First-principles data

According to r2SCAN, Zn$_{4}$NaSb$_{3}$ (P6$_{3}$/mmc, #194) (cell and coordinates from the r²SCAN meta-GGA) (remark: its Fermi surface is small, so slight doping could change this greatly; it has a gap, or nearly one, in some functional, so may be no metal) has a mean Fermi velocity of 4.42 ×10⁵ m/s. At the r2SCAN level, polar orthorhombic (Pca21) Hf0.5Zr0.5O2 with Gd on 12.5% of the cation sites, Si on 6.25% of the cation sites and compensating vacancies on 3.12% of the O sites (stress-free, one quasi-random Hf13Zr13Gd4Si2O62 cell, uniform polarization reversal with oxygen crossing the cation planes, through Pbcm) (remark: not checked against measurements; a more distorted form of the stress-free polar phase is lower) shows a switching barrier of 178.1 meV per formula unit, an energy of the reversed state relative to the start, with the dopants left in place of 27.2 meV per formula unit and a spontaneous polarization (half the charge switched along c) of 72.7 μC/cm². At the r2SCAN level, a single Cl-for-O substitution in an amorphous oxide with cation composition In:Ga:Zn = 2:2:1 (O site with d(O–Zn) = 1.91 Å and d(O–In) = 2.14, 2.18, 2.25 Å in the defect-free cell) (remark: a learned potential made the glass; not checked against measurements; one site in one model; in a larger cell the conduction band may take its electrons) shows a transition level below conduction band (+1/-1) of -0.96 eV. According to RPBE//rev-vdW-DF2, the reaction 9 Cu(dmap)2(g) + 22 [Al(CH3)2Cl]2(g) → Cu9Al4(s) + 18 Al(dmap)(CH3)2(g) + 22 Al(CH3)Cl2(g) + 30 CH3(g) (dmap: 1-dimethylamino-2-propoxide) (remark: this method missed its lab check, putting depositions too far uphill) has an electronic reaction energy of 33.35 eV, a reaction free energy with each gas at 1 bar (200 °C) of 1.43 eV, a reaction free energy with each gas at 1 bar (300 °C) of -4.43 eV and a reaction free energy with each gas at 1 bar (400 °C) of -10.22 eV. At the r2SCAN level, an O atom (bonded to 2 In, 1 Ga and 1 Zn; 2.31 Å from the defect) at an O vacancy (charge +2; the missing O was bonded to 2 In, 1 Ga and 1 Zn; nearest metals Zn at 1.9 Å, Ga at 2.0 Å, In at 2.3 Å, In at 3.1 Å and In at 3.6 Å) in a-InGaZnO$_{4}$ (low density, 5.24 g/cc) (remark: not checked against measurements; a learned potential made the glass; includes a lasting rearrangement of the glass; without the cell's charged background, about 0.2 eV higher per unit of positive charge; with the core hole its sign may differ) shows an initial-state O 1s binding-energy shift (relative to its element's mean in the defect-free film) of 0.59 eV and an initial-state O 1s binding-energy shift (relative to the same atom without the defect) of 0.32 eV. At the rev-vdW-DF2 level, Ti_3 cluster on 1L-WS$_{2}$ (without surface reaction) (remark: the same calculation in r2SCAN+rVV10 missed its lab check; rests on an intact structure that is metastable against reacting with the surface) shows an energy of the heaped or upright form less the flat-lying form of 2.95 eV. At the PBE0-D3(BJ) level, the gas-phase reaction MoCl6 + H2O → MoCl5(OH) + HCl shows a magnitude of the transition state's imaginary frequency of 763 cm-1, a O-H distance in the transition state (breaking bond) of 1.214 Å, a Mo-Cl distance in the transition state (breaking bond) of 3.224 Å, a Cl-H distance in the transition state (forming bond) of 1.510 Å and a Mo-O distance in the transition state (forming bond) of 2.068 Å. At the HSE06 (partly with r²SCAN force constants) + T-matrix and Boltzmann transport level, aluminum in an interstitial position in diamond-cubic germanium (q = +1, without phonon-carrier scattering) (remark: the same calculation in r2SCAN missed its lab check on dopants that give free carriers; from a small supercell, whose images affect the defect strongly) shows a lattice thermal conductivity at 300 K (1e17 defects/cm³) of 66.4 W/(m K), a lattice thermal conductivity at 300 K (1e18 defects/cm³) of 65.9 W/(m K), a lattice thermal conductivity at 300 K (1e19 defects/cm³) of 61.9 W/(m K), a lattice thermal conductivity at 300 K (1e20 defects/cm³) of 45.6 W/(m K) and a lattice thermal conductivity at 300 K (1e21 defects/cm³) of 23.4 W/(m K). According to PBEsol, Si at the coincidence interface of Ru(0001) with bcc Ta(110) (one solute atom per 0.76 nm², matched at 6:5 surface cells, rotated by 19.5°, Ta strained by 0.2% and -1.8%) (remark: the same calculation in r2SCAN missed its lab check; an idealized interface, with no sites tried inside the Ta; the conductor would break within itself first) has a Rice-Wang change in the work of separation per solute atom (negative if embrittling) (solute on the Ta fracture surface) of 0.39 eV. At the r²SCAN+rVV10 level, atomic S adsorbed on bare cubic TaN(100), distorted (surface concentration 0.65E14 cm-2) (remark: this method missed its lab check; the thin slab distorts; the surface is metastable, as it has a lower form) shows an adsorption energy (negative if bound) of -5.10 eV. According to rev-vdW-DF2//r²SCAN+rVV10, the reaction 1/2 N2(g) → N(surface) on N/Ir(111) with 7.9 N atoms nm⁻² adsorbed on the originally clean surface (in-plane supercell area: 0.76 nm2) (remark: r2SCAN+rVV10 missed its lab check) has a mean reaction energy (from zero up to this coverage) of 0.18 eV and a mean reaction energy (from 5.2 per nm² up to this coverage) of 0.77 eV. At the transition-state theory with Eckart tunneling on PBE0-D3(BJ)//ωB97X-D3(BJ) level, the gas-phase protolysis Pt(MeCp)(CH3)3 + HI → Pt(MeCp)(CH3)2I + CH4 (remark: the same calculation in ωB97M-V missed its lab check on rates) shows a log10 of the rate constant in cm³ molecule⁻¹ s⁻¹ (100 °C, high-pressure limit) of -24.3, a log10 of the rate constant in cm³ molecule⁻¹ s⁻¹ (200 °C, high-pressure limit) of -22.2, a log10 of the rate constant in cm³ molecule⁻¹ s⁻¹ (300 °C, high-pressure limit) of -20.8 and a log10 of the rate constant in cm³ molecule⁻¹ s⁻¹ (400 °C, high-pressure limit) of -19.8. According to r²SCAN-D4//ωB97X-D3(BJ), gaseous Sn(OMe)4 (name: tetramethoxotin) (remark: not checked against measurements) has a vertical ionization energy of 9.07 eV, an adiabatic ionization energy of 8.96 eV, an adiabatic electron affinity of 1.36 eV and an anion vertical detachment energy of 2.44 eV. According to RPBE//rev-vdW-DF2, the surface reaction Si$_{2}$H$_{6}$(ads) → SiH$_{3}$SiH$_{2}$(ads) + H(ads) on ScSi(010) with mixed Sc/Si termination (c < a < b) (remark: not checked against measurements) has a reaction energy (each species adsorbed separately) of -0.38 eV. At the DD-r²SCAN level, interstitial H next to interstitial O in α-quartz SiO2 (P3221) (net spin 0 μB at charge +1 and 1 μB at charge 0, in a metastable form at charge 0) shows a mass-weighted displacement ΔQ between the charge states (+1/0) of 4.66 amu^½ Å and a largest displacement of an atom between the charge states (+1/0) of 0.60 Å. According to RPBE//r²SCAN+rVV10, the reaction In(CH3)3(g) → In(CH3)2* + CH3* (dissociative adsorption; In(CH3)2 goes to the N atom and CH3 to the Al atom) at two bonded surface atoms (bare Al and bare N) on bare AlN(10$\bar{1}$0) surface (1.23 nm² simulation cell) (remark: not checked against measurements) has a reaction energy (from the separated reactants to the product) of -1.25 eV. At the r2SCAN level, selenium diffusion along the Σ5 (310)[001] symmetric tilt grain boundary in fcc silver (remark: this method missed its lab check) shows an activation energy including any defect formation (along [1-30]) of 0.83 eV. At the ωB97M-V//PBE0-D3(BJ) level, the gas-phase reaction Nb(CH3O)5 → Nb(CH3O)3(HCHO) + CH3OH (remark: not checked against measurements) shows a reaction enthalpy at 298 K of 155.7 kJ/mol. According to RPBE//rev-vdW-DF2, cleavage of bromine from surface-bound MoO$_{2}$Br$_{2}$, with MoO$_{2}$Br and Br both staying adsorbed, on Mo$_{3}$Si(110) terminated by silicon (remark: it probably has a faster way to split) has an activation barrier from the adsorbed reactant of 0.26 eV and an energy of the transition state relative to the gas-phase reactant of -1.06 eV. According to r²SCAN-D4//ωB97X-D3(BJ), the gas-phase dissociative ionization e⁻ + CuF(vtms) → Cu(vtms) + F⁺ + 2 e⁻ (vtms: vinyltrimethylsilane) (remark: not checked against measurements) has a thermochemical threshold energy at 0 K of 23.45 eV. At the HISS level, Ru on Zr's site in monoclinic ZrO2 (P21/c) (net spin 2 μB at charge 0 and 1 μB at charge -1) (remark: such barriers missed their lab check, and real ones can be far lower) shows a classical capture barrier from the configuration-coordinate curves (electron capture at charge 0) of 1.13 eV and a Marcus capture barrier (electron capture at charge 0) of 1.12 eV. According to r2SCAN, a free-standing (11$\bar{2}$0) nanofilm (thickness 0.32 nm) of dipalladium silicide (P$\bar{6}$2m, #189) (asymmetrically terminated film of 5 atomic planes, Pd outermost on the top side, with the next Pd plane 0.44 Å below the cut) (remark: not checked against measurements) has an excess energy over the bulk crystal (0 K) of 0.853 eV/atom and an excess energy per nominal surface area (0 K) of 1.56 J/m². At the LDA level, rock-salt MgO with 1 Ca for Mg in 16 formula units (stress-free, space group Im-3m, pseudocubic axes a ≤ b ≤ c) (remark: the same calculation in PBEsol on the r2SCAN+rVV10 structure missed its lab check) shows an optical permittivity along a of 3.19, an optical permittivity along b of 3.19 and an optical permittivity along c of 3.19. At the r2SCAN level, interstitial Ni in zinc-blende BP (F-43m) (neutral) shows a distance from Ni to B (the 4 nearest B) of 2.04 Å, a stretching force constant between Ni and B (the 4 nearest B) of 6.5 eV/Å², a distance from Ni to P (the 6 nearest P) of 2.33 Å and a stretching force constant between Ni and P (the 6 nearest P) of 2.7 eV/Å².